Task: estimate the r2SCAN meta-GGA result for LiSrSmS3 [C2/m].
Answer: electron effective mass for density of states calculations 0.48 mₑ, conduction-band effective DOS at room temperature 8.4e+18 cm⁻³, CB1–CB2 separation 0.79 eV, effective mass (holes) 1.5 mₑ, m*_DOS,h 3.1 mₑ and effective valence band density of states (300 K) 1.4e+20 cm⁻³

Q: What does r2SCAN meta-GGA give for LaPt2As2 [I4/mmm]?
A: The ε2^inter(0.5 eV) is 52, the ε2^inter(0.75 eV) is 26, the ε2^inter(1 eV) is 17, the ε2^inter(1.25 eV) is 20, the ε2^inter(1.5 eV) is 17 and the ε2^inter(2 eV) is 11.

Q: What does r2SCAN meta-GGA give for ScV3O9 [C2/c]?
A: The shear modulus is 23.6 GPa, the elastic modulus is 57.6 GPa, the Poisson's ratio is 0.22, the ρ is 2.66 g/cm^3, the incompressibility K is 32.5 GPa and the universal anisotropy is 0.76.

Q: What does r2SCAN meta-GGA give for RhPt12In3 [P4/mmm]?
A: The shear modulus is 66.3 GPa, the elastic modulus is 181 GPa, the Poisson's ratio is 0.37, the ρ is 18.2 g/cm^3, the incompressibility K is 228 GPa and the universal anisotropy is 0.29.

Q: What does r2SCAN+rVV10 give for RbVOBr4 [C2]?
A: The hole effective mass at 9 degrees from the crystallographic c direction is 1.8 mₑ, the mh* (9° from a*) is 5.1 mₑ and the mh* (∥ b) is 17 mₑ.

Task: estimate the r2SCAN+rVV10 shifted to the HSE06 gap result for CaAl2(NH2)8 [Pc].
Answer: long-wavelength index of refraction 1.61, electronic dielectric constant 2.59, refractive index n (λ = 589 nm) 1.63, Δn(λ → ∞) 0.026, optical anisotropy Δn (589 nm) 0.031 and V-number 46

Task: estimate the r2SCAN meta-GGA result for Ca3WO6 (tricalcium tungstate) [R-3].
Answer: dE_g/dP 15.8 meV/GPa, computed band gap volume deformation potential -1.87 eV, computed direct-gap volume deformation potential aV -1.87 eV and incompressibility K 118 GPa

Task: estimate the r2SCAN meta-GGA result for BaYNi2P2 [P-3m1].
Answer: intraband plasma frequency 3.76 eV, rms Fermi velocity ⟨v_F²⟩^(1/2) 5.79 ×10⁵ m/s, ρ0λ product 20.5 ×10⁻¹⁶ Ω m², minimum plasma energy ħω_p 1.57 eV, Drude plasma energy (maximum over directions) 4.48 eV and ρλ product along the best axis 14.6 ×10⁻¹⁶ Ω m²

Q: What does r2SCAN+rVV10 give for SrAc2S4 [I-42d]?
A: The ab-plane effective electron mass is 0.72 mₑ and the electron effective mass along c is 0.45 mₑ.

Task: estimate the r2SCAN meta-GGA result for Y2Ni3PtIn2 [P3m1].
Answer: first-neighbor distance r(Ni–In) 2.64 Å, first-neighbor distance r(Pt–In) 2.72 Å and first-neighbor distance r(Y–Ni) 2.78 Å

Task: estimate the HSE06 hybrid DFT result for Cs2NaHoCl6 [Fm-3m] (remark: 4f levels left out).
Answer: computed electronic band gap 6.7 eV

Q: What does r2SCAN meta-GGA give for Ti9Zn2Al [P4/mmm]?
A: The intraband plasma frequency is 2.62 eV, the rms Fermi velocity ⟨v_F²⟩^(1/2) is 2.09 ×10⁵ m/s, the ρ0λ product is 16.3 ×10⁻¹⁶ Ω m², the minimum plasma energy ħω_p is 2.56 eV, the Drude plasma energy (maximum over directions) is 2.73 eV and the ρλ product along the best axis is 16.1 ×10⁻¹⁶ Ω m².

Q: What does r2SCAN+rVV10 give for BaGe2Te4 [I4/m]?
A: The Fermi-level DOS projected onto Ba 5d orbitals (per eV per Ba atom) is 0.11, the Fermi-level DOS projected onto Ge 4s orbitals (per eV per Ge atom) is 0.18, the Fermi-level DOS projected onto Ge 4p orbitals (per eV per Ge atom) is 0.12, the Fermi-level DOS projected onto Te 5s orbitals (per eV per Te atom) is 0.010 and the Fermi-level DOS projected onto Te 5p orbitals (per eV per Te atom) is 0.24.

Task: estimate the r2SCAN+U result for LaNiNpO6 [P-31c].
Answer: magnetization M 0.0 Bohr magnetons per atom

Q: What does r2SCAN meta-GGA give for Sc2ZrFe [Imm2]?
A: The bulk resistivity times mean free path along the axis where the product is largest is 35.5 ×10⁻¹⁶ Ω m².

Q: What does r2SCAN meta-GGA give for YHfCu2Ga2 [P-6m2]?
A: The 11 component of the elastic stiffness tensor in Voigt notation is 218 GPa, the 12 component of the elastic stiffness tensor in Voigt notation is 64.9 GPa, the 13 component of the elastic stiffness tensor in Voigt notation is 67.8 GPa, the 33 component of the elastic stiffness tensor in Voigt notation is 143 GPa and the 44 component of the elastic stiffness tensor in Voigt notation is 67.7 GPa.

Task: estimate the r2SCAN shifted to the HSE06 gap result for Sr2AtO6H [P1].
Answer: long-wavelength index of refraction 1.92, electronic dielectric constant 3.67, refractive index n (λ = 589 nm) 1.98, Δn(λ → ∞) 0.110, optical anisotropy Δn (589 nm) 0.136 and V-number 15

Q: What does r2SCAN+rVV10 shifted to the HSE06 gap give for C10H13ClN4O3 [P-1]?
A: The direct absorption edge (α = 1 μm⁻¹) is 4.91 eV, the computed optical absorption onset relative to Eg is 0.00 eV, the direct absorption edge (α = 10 μm⁻¹) is 4.93 eV, the direct optical absorption coefficient α at λ = 589 nm is 0.00 per μm and the ideal solar cell efficiency for a 0.5 μm thick absorber with direct absorption only is 0.0 %.

Q: What does r2SCAN meta-GGA give for Rh4In3Sn [I4/mmm]?
A: The ΔEf is -0.5 eV/atom.

Task: estimate the r2SCAN meta-GGA result for LaAgTa2O7 [I-4m2].
Answer: B0 113 GPa

Q: What does r2SCAN meta-GGA give for Ni3Ir [Pmmn] (remark: metallic, and in good metals electrons carry most of the heat)?
A: The ratio of bulk to shear moduli (K/G) is 3.04, the longitudinal sound velocity vL is 5.19 km/s, the shear wave velocity is 2.48 km/s, the average sound velocity is 2.79 km/s, the Debye temp. is 367 K and the minimum lattice thermal conductivity is 1.1 W/(m·K).

Task: estimate the r2SCAN+rVV10 result for La6Ge3TeSe2 [C2/m].
Answer: DOS at EF 0.13 per eV per atom

Task: estimate the r2SCAN meta-GGA result for Ba2H2BrCl [P4mm].
Answer: first-neighbor distance r(Ba–H) 2.67 Å, first-neighbor distance r(Ba–Br) 3.32 Å and first-neighbor distance r(Ba–Cl) 3.33 Å

Task: estimate the r2SCAN meta-GGA result for Sc8PdIn3 [P63mc].
Answer: ΔEf -0.5 eV/atom